{"compound": "LaAlO3 glass", "system": "reaction La-O + HCl → La-Cl + H-O of one molecule with one La-O bond, one La–O bond (2.5 Å, chosen for a low saddle-point energy), La under attack 6-fold coordinated by O, leaving O shared by 1 Al and 3 La at 91°, 111° and 141° to the bond", "method": "r2SCAN+rVV10", "remark": "a learned potential made the glass", "calculated electronic gap of the cell at k = 0 before the gas molecule enters [eV]": 4.14}
{"compound": "a-SiC:H (42 at.% H, Si40C44H60)", "system": "reaction Si-C + HBr → Si-Br + H-C of one molecule with one Si-C bond, at a representative 1.88 Å Si–C bond, with the attacked Si coordinated by 4 C, and the leaving C by 2 H and 2 Si at 107°, 108° and 111° to that bond", "method": "PBE0-D3(BJ) on r2SCAN+rVV10 geometries", "remark": "the glass is a bond-switching model", "calculated electronic gap of the cell at k = 0 before the gas molecule enters [eV]": 4.32, "calculated Γ–Γ gap of the periodic cell at the reactant-complex geometry [eV]": 4.31, "calculated Γ-point band gap of the product supercell [eV]": 4.34}
{"compound": "amorphous Si28B6P4O75 (BPSG, 3 B : 2 P : 14 Si)", "system": "reaction Si-O + HBr → Si-Br + H-O of one molecule with one Si-O bond, scission of a representative 1.62 Å bond, with 4 O around the attacked silicon and 2 Si subtending 142° at the leaving oxygen", "method": "PBE0-D3(BJ) on r2SCAN+rVV10 geometries", "remark": "the glass is a bond-switching model; the attacked bond doesn't fully break", "calculated gamma-point energy gap of the simulation cell at the TS geometry [eV]": 4.96, "calculated Γ-point band gap of the product supercell [eV]": 6.30}
{"compound": "amorphous Hf2Si2O5N2", "system": "reaction Hf-O + HCl → Hf-Cl + H-O of one molecule with one Hf-O bond, at one 1.96 Å bond picked for a low product, with the attacked Hf bonded to 6 O, and the leaving O to 2 Hf at an angle of 147° to the bond", "method": "PBE0-D3(BJ) on r2SCAN+rVV10 geometries", "remark": "a learned potential made the glass", "calculated electronic gap of the cell at k = 0 before the gas molecule enters [eV]": 4.85}